MACE-MPA-0 (machine-learned potential) predicts that Cu2MnTeO6 [R3, #146] has a shear modulus (Hill average) of 19.34 GPa, a Young's modulus (Hill average) of 55.59 GPa, an elastic constant C11 of 196.5 GPa, an elastic constant C12 of 150.6 GPa, an elastic constant C13 of 105.4 GPa and an elastic constant C33 of 208.4 GPa.